| crystal | system | method | distance from the P atom to its nearest neighbour, F (charge +1) [Å] | displacement of the P atom from the lattice site (charge +1) [Å] | distance from the P atom to its nearest neighbour, Mg (charge 0) [Å] | displacement of the P atom from the lattice site (charge 0) [Å] | distance from the P atom to its nearest neighbour, Mg (charge -1) [Å] | displacement of the P atom from the lattice site (charge -1) [Å] |
|---|---|---|---|---|---|---|---|---|
| sellaite (magnesium fluoride) | P-on-F substitution (P_F) | HSE06 | 1.74 | 0.85 | 2.28 | 0.18 | 2.26 | 0.32 |